CsRb2 (P63/mmc)
functional: phonons alone in r2SCAN, at 300 K
electronic mean free path ℓ at T = 300 K calculated with r²SCAN: 36.5 nm

NaY(IO3)4 (Cc, no. 9)
functional: r²SCAN
optical dielectric constant: 3.83

LiSc(CN2)2 (C2/m)
functional: rev-vdW-DF2
formation energy per atom: -0.81 eV per atom

Ba2Sr2Ti3GeO12 (Pn-3m, no. 224)
functional: r²SCAN
maximum thickness-mode coupling k_t² for longitudinal bulk acoustic waves: 22.7 %
maximum longitudinal piezoelectric coefficient d33: 67.0 pC/N
maximum longitudinal piezoelectric stress coefficient: 11.01 C/m²
maximum effective transverse piezoelectric coefficient e31,f: 8.76 C/m²
highest longitudinal piezoelectric g constant: 26.5 mV m/N
maximum energy harvesting figure of merit e31,f²/ε: 28.3 GPa

LaIrS3 (Cmcm)
functional: r²SCAN
computed lowest direct bandgap: 0.95 eV

ScPtCu4 (F-43m)
functional: r²SCAN
volume per atom: 13.3 Å3/atom

BaIn2Al2 (P4/nmm, no. 129), spin-paired calculation
functional: r²SCAN
formation energy per atom: -0.38 eV per atom

YTe2 (P4/nmm, no. 129)
functional: PBEsol with the coupling to phonons
γ: 1.87 mJ/(mol K²)

Cs2MgGeCl6 (Fm-3m, no. 225)
functional: r2SCAN+rVV10
formation energy per atom: -1.95 eV per atom

downeyite (SeO2)
functional: r2SCAN+rVV10
pressure coefficient of the mean refractive index: 32.06 10⁻³ per GPa
stress-optical constant C_max: 24.17 per TPa
maximum M2 (longitudinal acoustic mode): 35.4 10⁻¹⁵ s³/kg
max. Brillouin FOM (n⁷p²/ρv): 605.3 10⁻⁹ m² s/kg

RbFeZnAs2 (I-4m2, no. 119)
functional: HSE06
computed electronic band gap: 0.90 eV

RbHI2 (I4/mcm, no. 140)
functional: r2SCAN+rVV10
magnetic moment per atom: 0.00 μB/atom